{"formula": "an extra Re atom in amorphous Ru50Ta50", "case": "relaxed from the largest voids, mean over sites", "xc": "r2SCAN meta-GGA", "remark": "this method missed its lab check; a learned potential made the glass; single hops understate the barrier to diffusion", "lowest single-hop migration barrier [eV]": 1.49}
{"formula": "an extra Cu atom in amorphous Ta75Si25", "case": "relaxed from the largest voids, mean over sites", "xc": "PBEsol on r2SCAN geometries", "remark": "the same calculation in r2SCAN missed its lab check; a learned potential made the glass; some hops don't start from their lowest state; single hops understate the barrier to diffusion", "lowest single-hop migration barrier [eV]": 0.93, "saddle-point energy of the lowest-barrier hop relative to bulk Cu [eV]": 1.64}
{"formula": "Al atom inserted into amorphous Ta₂N", "case": "largest-void insertion with ionic relaxation, mean of the per-site values", "xc": "r2SCAN meta-GGA", "remark": "this method missed its lab check; a learned potential made the glass; a lower path may be missing; other atoms move most in some hops; the glass settled further at some sites; single hops understate the barrier to diffusion", "lowest single-hop migration barrier [eV]": 1.97, "saddle-point energy of the lowest-barrier hop relative to bulk Al [eV]": 2.00}
{"formula": "Au atom inserted into amorphous W₄N", "case": "largest-void insertion with ionic relaxation, mean of the per-site values", "xc": "RPBE on r2SCAN geometries", "remark": "the same calculation in r2SCAN missed its lab check; a learned potential made the glass; some hops end in hardly any well; single hops understate the barrier to diffusion", "lowest single-hop migration barrier [eV]": 1.98, "saddle-point energy of the lowest-barrier hop relative to bulk Au [eV]": 3.20}
{"formula": "an extra K atom in amorphous Ta36Si14N50", "case": "relaxed from the largest voids, mean over sites", "xc": "PBEsol on r2SCAN geometries", "remark": "the same calculation in r2SCAN missed its lab check; a learned potential made the glass; the glass settled further at some sites; single hops understate the barrier to diffusion", "lowest single-hop migration barrier [eV]": 2.27, "saddle-point energy of the lowest-barrier hop relative to bulk K [eV]": 3.11}
{"formula": "Au atom inserted into amorphous Ta₃₆Si₁₄N₅₀", "case": "largest-void insertion with ionic relaxation, mean of the per-site values", "xc": "r2SCAN meta-GGA", "remark": "this method missed its lab check; a learned potential made the glass; the glass settled further at some sites; other atoms move most in some hops; single hops understate the barrier to diffusion", "lowest single-hop migration barrier [eV]": 1.37, "saddle-point energy of the lowest-barrier hop relative to bulk Au [eV]": 2.77}
{"formula": "Nb atom inserted into amorphous Ta₂N", "case": "largest-void insertion with ionic relaxation, mean of the per-site values", "xc": "r2SCAN meta-GGA", "remark": "this method missed its lab check; a learned potential made the glass; other atoms move most in some hops; the glass settled further at some sites; single hops understate the barrier to diffusion", "lowest single-hop migration barrier [eV]": 2.30, "saddle-point energy of the lowest-barrier hop relative to bulk Nb [eV]": 2.05}
{"formula": "Zr atom inserted into amorphous Ta₃₆Si₁₄N₅₀", "case": "largest-void insertion with ionic relaxation, mean of the per-site values", "xc": "RPBE on r2SCAN geometries", "remark": "the same calculation in r2SCAN missed its lab check; a learned potential made the glass; the glass settled further at some sites; single hops understate the barrier to diffusion", "lowest single-hop migration barrier [eV]": 1.78, "saddle-point energy of the lowest-barrier hop relative to bulk Zr [eV]": 0.22}
{"formula": "Na atom inserted into amorphous Ta₅₀Si₂₀N₃₀", "case": "largest-void insertion with ionic relaxation, mean of the per-site values", "xc": "RPBE on r2SCAN geometries", "remark": "the same calculation in r2SCAN missed its lab check; a learned potential made the glass; some hops don't start from their lowest state; single hops understate the barrier to diffusion", "lowest single-hop migration barrier [eV]": 1.79, "saddle-point energy of the lowest-barrier hop relative to bulk Na [eV]": 3.04}
{"formula": "Pd atom inserted into amorphous Ta₂N", "case": "largest-void insertion with ionic relaxation, mean of the per-site values", "xc": "PBEsol on r2SCAN geometries", "remark": "the same calculation in r2SCAN missed its lab check; a learned potential made the glass; other atoms move most in some hops; the glass settled further at some sites; single hops understate the barrier to diffusion", "lowest single-hop migration barrier [eV]": 1.78, "saddle-point energy of the lowest-barrier hop relative to bulk Pd [eV]": 1.11}
{"formula": "Na atom inserted into amorphous TaN", "case": "largest-void insertion with ionic relaxation, mean of the per-site values", "xc": "r2SCAN meta-GGA", "remark": "this method missed its lab check; a learned potential made the glass; single hops understate the barrier to diffusion", "lowest single-hop migration barrier [eV]": 2.07, "saddle-point energy of the lowest-barrier hop relative to bulk Na [eV]": 2.69}
{"formula": "P atom inserted into amorphous Ti₃₇Al₂₇C₃₆", "case": "largest-void insertion with ionic relaxation, mean of the per-site values", "xc": "r2SCAN meta-GGA", "remark": "this method missed its lab check; a learned potential made the glass; single hops understate the barrier to diffusion", "lowest single-hop migration barrier [eV]": 1.08, "saddle-point energy of the lowest-barrier hop relative to bulk P [eV]": 0.52}
{"formula": "Au atom inserted into amorphous Ni₅₀Zr₅₀", "case": "largest-void insertion with ionic relaxation, mean of the per-site values", "xc": "r2SCAN meta-GGA", "remark": "this method missed its lab check; a learned potential made the glass; other atoms move most in some hops; single hops understate the barrier to diffusion", "lowest single-hop migration barrier [eV]": 1.20}
{"formula": "an extra Mo atom in amorphous Zr41Si11N48", "case": "relaxed from the largest voids, mean over sites", "xc": "PBEsol on r2SCAN geometries", "remark": "the same calculation in r2SCAN missed its lab check; a learned potential made the glass; the electronic state varies in some hops; the glass settled further at some sites; single hops understate the barrier to diffusion", "lowest single-hop migration barrier [eV]": 1.47, "saddle-point energy of the lowest-barrier hop relative to bulk Mo [eV]": 2.25}
{"formula": "Ti atom inserted into amorphous TiN", "case": "largest-void insertion with ionic relaxation, mean of the per-site values", "xc": "r2SCAN meta-GGA", "remark": "this method missed its lab check; a learned potential made the glass; single hops understate the barrier to diffusion", "lowest single-hop migration barrier [eV]": 1.92, "saddle-point energy of the lowest-barrier hop relative to bulk Ti [eV]": 0.97}
{"formula": "Bi atom inserted into amorphous TaN", "case": "largest-void insertion with ionic relaxation, mean of the per-site values", "xc": "RPBE on r2SCAN geometries", "remark": "the same calculation in r2SCAN missed its lab check; a learned potential made the glass; other atoms move most in some hops; single hops understate the barrier to diffusion", "lowest single-hop migration barrier [eV]": 2.77, "saddle-point energy of the lowest-barrier hop relative to bulk Bi [eV]": 5.27}
{"formula": "Si atom inserted into amorphous W₄N", "case": "largest-void insertion with ionic relaxation, mean of the per-site values", "xc": "PBEsol on r2SCAN geometries", "remark": "the same calculation in r2SCAN missed its lab check; a learned potential made the glass; some hops don't start from their lowest state; other atoms move most in some hops; single hops understate the barrier to diffusion", "lowest single-hop migration barrier [eV]": 1.46, "saddle-point energy of the lowest-barrier hop relative to bulk Si [eV]": 1.59}
{"formula": "Mo atom inserted into amorphous NbN", "case": "largest-void insertion with ionic relaxation, mean of the per-site values", "xc": "PBEsol on r2SCAN geometries", "remark": "the same calculation in r2SCAN missed its lab check; a learned potential made the glass; the glass settled further at some sites; other atoms move most in some hops; single hops understate the barrier to diffusion", "lowest single-hop migration barrier [eV]": 1.84, "saddle-point energy of the lowest-barrier hop relative to bulk Mo [eV]": 2.30}
{"formula": "an extra Pt atom in amorphous Ta2N", "case": "relaxed from the largest voids, mean over sites", "xc": "RPBE on r2SCAN geometries", "remark": "the same calculation in r2SCAN missed its lab check; a learned potential made the glass; other atoms move most in some hops; some hops don't start from their lowest state; single hops understate the barrier to diffusion", "lowest single-hop migration barrier [eV]": 1.97, "saddle-point energy of the lowest-barrier hop relative to bulk Pt [eV]": 1.03}
{"formula": "an extra Mg atom in amorphous Ta4N5", "case": "relaxed from the largest voids, mean over sites", "xc": "RPBE on r2SCAN geometries", "remark": "the same calculation in r2SCAN missed its lab check; a learned potential made the glass; the glass settled further at some sites; other atoms move most in some hops; single hops understate the barrier to diffusion", "lowest single-hop migration barrier [eV]": 1.09, "saddle-point energy of the lowest-barrier hop relative to bulk Mg [eV]": 1.10}
{"formula": "an extra Si atom in amorphous Ta50Si20N30", "case": "relaxed from the largest voids, mean over sites", "xc": "RPBE on r2SCAN geometries", "remark": "the same calculation in r2SCAN missed its lab check; a learned potential made the glass; the glass settled further at some sites; single hops understate the barrier to diffusion", "lowest single-hop migration barrier [eV]": 1.24, "saddle-point energy of the lowest-barrier hop relative to bulk Si [eV]": 1.86}
{"formula": "K atom inserted into amorphous Ti₃₇Al₂₇C₃₆", "case": "largest-void insertion with ionic relaxation, mean of the per-site values", "xc": "RPBE on r2SCAN geometries", "remark": "the same calculation in r2SCAN missed its lab check; a learned potential made the glass; the glass settled further at some sites; other atoms move most in some hops; some hops end in hardly any well; single hops understate the barrier to diffusion", "lowest single-hop migration barrier [eV]": 1.41, "saddle-point energy of the lowest-barrier hop relative to bulk K [eV]": 4.50}
{"formula": "Si atom inserted into amorphous Ta₃₆Si₁₄N₅₀", "case": "largest-void insertion with ionic relaxation, mean of the per-site values", "xc": "PBEsol on r2SCAN geometries", "remark": "the same calculation in r2SCAN missed its lab check; a learned potential made the glass; some hops don't start from their lowest state; the glass settled further at some sites; single hops understate the barrier to diffusion", "lowest single-hop migration barrier [eV]": 1.16, "saddle-point energy of the lowest-barrier hop relative to bulk Si [eV]": 1.38}
{"formula": "Sn atom inserted into amorphous Ti₄₂Si₈N₅₀", "case": "largest-void insertion with ionic relaxation, mean of the per-site values", "xc": "r2SCAN meta-GGA", "remark": "this method missed its lab check; a learned potential made the glass; the glass settled further at some sites; single hops understate the barrier to diffusion", "lowest single-hop migration barrier [eV]": 2.98, "saddle-point energy of the lowest-barrier hop relative to bulk Sn [eV]": 3.80}
{"formula": "Au atom inserted into amorphous TaC", "case": "largest-void insertion with ionic relaxation, mean of the per-site values", "xc": "r2SCAN meta-GGA", "remark": "this method missed its lab check; a learned potential made the glass; the glass settled further at some sites; single hops understate the barrier to diffusion", "lowest single-hop migration barrier [eV]": 1.48, "saddle-point energy of the lowest-barrier hop relative to bulk Au [eV]": 2.18}
{"formula": "Si atom inserted into amorphous Ti₄₇N₃₃O₂₀", "case": "largest-void insertion with ionic relaxation, mean of the per-site values", "xc": "PBEsol on r2SCAN geometries", "remark": "the same calculation in r2SCAN missed its lab check; a learned potential made the glass; single hops understate the barrier to diffusion", "lowest single-hop migration barrier [eV]": 1.15, "saddle-point energy of the lowest-barrier hop relative to bulk Si [eV]": 1.81}
{"formula": "Nb atom inserted into amorphous Ru₅₀Ta₅₀", "case": "largest-void insertion with ionic relaxation, mean of the per-site values", "xc": "r2SCAN meta-GGA", "remark": "this method missed its lab check; a learned potential made the glass; other atoms move most in some hops; single hops understate the barrier to diffusion", "lowest single-hop migration barrier [eV]": 1.46}
{"formula": "an extra Au atom in amorphous Ta2N", "case": "relaxed from the largest voids, mean over sites", "xc": "PBEsol on r2SCAN geometries", "remark": "the same calculation in r2SCAN missed its lab check; a learned potential made the glass; other atoms move most in some hops; the glass settled further at some sites; some hops don't start from their lowest state; single hops understate the barrier to diffusion", "lowest single-hop migration barrier [eV]": 1.77, "saddle-point energy of the lowest-barrier hop relative to bulk Au [eV]": 1.78}
{"formula": "an extra W atom in amorphous Ru37Ta37N26", "case": "relaxed from the largest voids, mean over sites", "xc": "r2SCAN meta-GGA", "remark": "this method missed its lab check; a learned potential made the glass; single hops understate the barrier to diffusion", "lowest single-hop migration barrier [eV]": 1.68, "saddle-point energy of the lowest-barrier hop relative to bulk W [eV]": 3.09}
{"formula": "Mg atom inserted into amorphous TaC", "case": "largest-void insertion with ionic relaxation, mean of the per-site values", "xc": "r2SCAN meta-GGA", "remark": "this method missed its lab check; a learned potential made the glass; the glass settled further at some sites; other atoms move most in some hops; single hops understate the barrier to diffusion", "lowest single-hop migration barrier [eV]": 1.93, "saddle-point energy of the lowest-barrier hop relative to bulk Mg [eV]": 1.29}
{"formula": "Au atom inserted into amorphous W₂C", "case": "largest-void insertion with ionic relaxation, mean of the per-site values", "xc": "RPBE on r2SCAN geometries", "remark": "the same calculation in r2SCAN missed its lab check; a learned potential made the glass; the glass settled further at some sites; single hops understate the barrier to diffusion", "lowest single-hop migration barrier [eV]": 1.99, "saddle-point energy of the lowest-barrier hop relative to bulk Au [eV]": 4.15}
{"formula": "an extra W atom in amorphous NbN", "case": "relaxed from the largest voids, mean over sites", "xc": "RPBE on r2SCAN geometries", "remark": "the same calculation in r2SCAN missed its lab check; a learned potential made the glass; the glass settled further at some sites; some hops don't start from their lowest state; single hops understate the barrier to diffusion", "lowest single-hop migration barrier [eV]": 1.70, "saddle-point energy of the lowest-barrier hop relative to bulk W [eV]": 3.14}